Calculated properties

| Formula | Functional | Remark | Reaction energy (each species adsorbed separately) [eV] |
|---|---|---|---|
| the reaction N(CH3)2* → CH3NCH2* + H* on Ru(0001) | optB88-vdW//rev-vdW-DF2 | not checked against measurements | -0.30 |
| transfer of CH<sub>3</sub> from adsorbed Mo(CH<sub>3</sub>) to the Mo(110) surface, leaving a Mo adatom | RPBE//rev-vdW-DF2 | this method puts whole depositions too far uphill | -0.35 |